Crystal	Symmetry	Case	Method	Remark	ω_max(Γ) [cm^-1]
TiSnPtSe6	No. 156	-	HSE06+D3(BJ)	without LO-TO splitting	305
PbCd2ZnSe4	No. 6	(001)-plane biaxial strain: -1.2%	DFT-PBEsol	without LO-TO splitting	214
MoNi2	Immm	on the lattice of MoPt2	hybrid DFT (HSE06)	without LO-TO splitting	151
RhPtAl2	Fm-3m	-	DFT-PBEsol	without LO-TO splitting	316